Simulation summary

Compound & Space group & System & Functional & Result \\
\hline
HgZn5STe5 & P3m1 & - & PET-MAD-S 1.6 (machine-learned potential) & softest optical mode frequency at q = 0 (negative if unstable) 21.84 1/cm \\
CdI2-type HfSe2 & - & -2% biaxial strain parallel to (0001) & LDA & softest optical mode frequency at q = 0 (negative if unstable) 109.7 1/cm \\
Mo3WS8 & Cm & uniaxial strain ∥ [001]: +0.5% & PBE+D3(BJ) & softest optical mode frequency at q = 0 (negative if unstable) 35.13 1/cm; average ε∞ 12.78; long-wavelength index of refraction (isotropic average) 3.575 \\
In4TeSeS2 & P3m1 & - & PBE+D3(BJ) & softest optical mode frequency at q = 0 (negative if unstable) 12.45 1/cm \\